Computed values

r2SCAN meta-GGA run on Pd6CuTe (space group No. 12) finished: magnetic moment per atom = 0.00 μB per atom
r2SCAN+U run on Cu2NiTeO6 (space group I212121) finished: magnetic moment per atom = 0.10 μB per atom
DFT (PBEsol) run on L11 NiCu finished: magnetic moment per atom = 0.00 μB per atom
r2SCAN meta-GGA run on AgP2 (space group P21/c) finished: magnetic moment per atom = 0.00 μB per atom
r2SCAN+U run on Ra2Cu2VF12 (space group P-1) (remark: the magnetic order is undecided) finished: magnetic moment per atom = 0.06 μB per atom
r2SCAN meta-GGA run on MgMn6P4 (space group No. 187) finished: magnetic moment per atom = 0.00 μB per atom
HSE06 hybrid DFT run on NbV3O8 (space group No. 65) (remark: the magnetic order is undecided) finished: magnetic moment per atom = 0.33 μB per atom
vdW-DF3-opt2 run on WSeS (space group P-6m2) finished: magnetic moment per atom = 0.00 μB per atom
r2SCAN meta-GGA run on Th3SiBi2 (space group No. 70) finished: magnetic moment per atom = 0.00 μB per atom
DFT (PBEsol) run on δ-Ni3Sb finished: magnetic moment per atom = 0.00 μB per atom
r2SCAN+rVV10 run on KNa2YBr6 (space group No. 146) finished: magnetic moment per atom = 0.00 μB per atom
r2SCAN meta-GGA run on NiAs-type CuSn (space group P63/mmc) finished: magnetic moment per atom = 0.00 μB per atom
r2SCAN+rVV10 run on RbNa2P (space group No. 225) finished: magnetic moment per atom = 0.00 μB per atom
r2SCAN meta-GGA run on Li8Ti4O11 (space group No. 1) finished: magnetic moment per atom = 0.00 μB per atom
r2SCAN+rVV10 run on Ag2CdGeTe4 (space group No. 82) finished: magnetic moment per atom = 0.00 μB per atom
r2SCAN meta-GGA run on V2ZnC MAX phase finished: magnetic moment per atom = 0.00 μB per atom
r2SCAN meta-GGA run on Fe7Al (space group I4/mmm) finished: magnetic moment per atom = 2.20 μB per atom
r2SCAN meta-GGA run on Y12Co6Ag (space group Im-3) finished: magnetic moment per atom = 0.04 μB per atom
r2SCAN meta-GGA run on Mo2AsS2 (space group No. 11) finished: magnetic moment per atom = 0.00 μB per atom
r2SCAN meta-GGA run on La16Al13 (space group No. 189) (remark: the magnetic order is undecided) finished: magnetic moment per atom = 0.01 μB per atom
r2SCAN meta-GGA run on CaMoO3 (space group Pnma) finished: magnetic moment per atom = 0.00 μB per atom
r2SCAN meta-GGA run on C36 Laves phase HfZn2 finished: magnetic moment per atom = 0.34 μB per atom
r2SCAN+rVV10 run on Bi5In2O12 (space group C2/m) finished: magnetic moment per atom = 0.00 μB per atom
r2SCAN meta-GGA run on Sr5Mn2N6 (space group No. 15) finished: magnetic moment per atom = 0.00 μB per atom
r2SCAN+U run on RbMnF4·H2O (space group C2/c) finished: magnetic moment per atom = 0.00 μB per atom
r2SCAN meta-GGA run on Ti4In2C (space group No. 141) finished: magnetic moment per atom = 0.20 μB per atom
r2SCAN meta-GGA run on Pb2MgWO6 (space group Fm-3m) finished: magnetic moment per atom = 0.00 μB per atom
r2SCAN+rVV10 run on Na2Cu2Si4O11·2H2O (space group No. 2) finished: magnetic moment per atom = 0.00 μB per atom
r2SCAN meta-GGA run on B2 YRh (space group No. 221) finished: magnetic moment per atom = 0.00 μB per atom
r2SCAN+rVV10 run on Ga2SnGeSe6 (space group Fdd2) finished: magnetic moment per atom = 0.00 μB per atom
r2SCAN meta-GGA run on MnPt4 (space group No. 65) finished: magnetic moment per atom = 0.99 μB per atom
r2SCAN meta-GGA run on Ti3Al2O (space group P4132) finished: magnetic moment per atom = 0.00 μB per atom